Calculated properties

LaPdCuZn (space group R3m), neutral Cu vacancy, 32-atom cell / PBEsol / density of states within about 0.4 eV of the Fermi level 0.612 states/eV per atom
trigonal Mg3Y3Zn2Al (space group P31m, No. 157) / r2SCAN / density of states within about 0.4 eV of the Fermi level 0.583 states/eV per atom
TiPtNiZn (space group I-4m2), Ta substituting for Ti, 1 in 8 / HSEsol / density of states within about 0.4 eV of the Fermi level 0.521 states/eV per atom
hexagonal Y2Fe3Si (space group P63/mmc, No. 194) / r2SCAN / density of states within about 0.4 eV of the Fermi level 0.817 states/eV per atom / spin polarisation near the Fermi level -63.23 % / largest spin moment on one atom 2.626 μB
6H-BaFeO3 (space group P63/mmc), Br substituting for Fe (site 2 of 2), 1 in 6 / PBEsol / density of states within about 0.4 eV of the Fermi level 0.271 states/eV per atom / spin polarisation near the Fermi level -59.23 % / net spin moment of the cell 16.06 μB / largest spin moment on one atom 3.346 μB
tetragonal MnRh5 (space group P4/mmm, No. 123), neutral Rh-site vacancy (V_Rh) (site 2 of 3), 48-atom cell / PBEsol / density of states within about 0.4 eV of the Fermi level 1.167 states/eV per atom / net spin moment of the cell 0.026 μB / largest spin moment on one atom 2.664 μB
trigonal Hf3Zr3PdSb2 (space group P31m, No. 157) / HSEsol / density of states within about 0.4 eV of the Fermi level 0.472 states/eV per atom
hexagonal Mg2Cu3Zn (space group P63/mmc, No. 194), neutral Zn antisite on the Mg site (Zn_Mg), 36-atom cell / HISS / density of states within about 0.4 eV of the Fermi level 0.280 states/eV per atom
orthorhombic Pt2GeBi (space group Pbcm, No. 57) / PBEsol / density of states within about 0.4 eV of the Fermi level 0.453 states/eV per atom / shear modulus (Hill average) 30.61 GPa / Young's modulus (Hill average) 85.19 GPa / Poisson's ratio (Hill average) 0.392 / longitudinal speed of sound in a polycrystal 3.469 km/s / transverse speed of sound in a polycrystal 1.464 km/s
monoclinic ordered Hf0.5Zr0.5VS4 (space group C2/m, No. 12) / LDA / density of states within about 0.4 eV of the Fermi level 0.570 states/eV per atom / spin polarisation near the Fermi level 61.35 % / largest spin moment on one atom 0.916 μB
tetragonal USbAs (space group P4/nmm, No. 129) / r2SCAN (remark: doubtful: the cells may be in different spin or electronic states, so their differences needn't come from the stated change) / density of states within about 0.4 eV of the Fermi level 1.400 states/eV per atom / spin polarisation near the Fermi level 73.49 % / largest spin moment on one atom 1.802 μB
tetragonal Ti4NbCN4 (space group I4/mmm, No. 139), neutral N-site vacancy (V_N) (next to 6 Ti), 50-atom cell / r2SCAN+SOC / density of states within about 0.4 eV of the Fermi level 0.407 states/eV per atom
rhombohedral SrCaPtAl (space group R3m, No. 160) / LDA / density of states within about 0.4 eV of the Fermi level 0.769 states/eV per atom
orthorhombic TaPt (space group Pmma, No. 51), neutral Pt antisite on the Ta site (Pt_Ta) (site 1 of 2), 24-atom cell / GAM / density of states within about 0.4 eV of the Fermi level 0.674 states/eV per atom
monoclinic Ti4Al (space group C2/c, No. 15), Tl substitutional on Al (Tl_Al), 1 in 6 / r2SCAN (remark: doubtful: the average over energy may be far from the value at the Fermi level itself, and can even change the other way) / density of states within about 0.4 eV of the Fermi level 1.197 states/eV per atom
tetragonal Mn4RhCo3 (space group I4/mmm, No. 139), neutral Co antisite on the Rh site (Co_Rh), 32-atom cell / r2SCAN / density of states within about 0.4 eV of the Fermi level 0.783 states/eV per atom / spin polarisation near the Fermi level 57.04 % / net spin moment of the cell 65.27 μB / largest spin moment on one atom 3.253 μB